{"compound": "Ru₃TiZr₂", "space_group": "P4/mmm", "method": "r2SCAN meta-GGA", "electrons per atom (filled shells, Zr 4d)": 2.9, "band centre from the Fermi level (filled shells, Zr 4d) [eV]": -3.00, "electrons per atom (filled shells, Ti 3d)": 2.7, "band centre from the Fermi level (filled shells, Ti 3d) [eV]": -2.66, "electrons per atom (filled shells, Ru 4d)": 7.4, "band centre from the Fermi level (filled shells, Ru 4d) [eV]": -2.87}